First-principles data

compound; space group; method; result
CaMn2N3; P2/c; DFT (r2SCAN); "modulus of rigidity (G) 71 GPa; Young's modulus E 180 GPa"
LiBe4As3; R3m; DFT (r2SCAN); mean atomic volume 15 Å^3/atom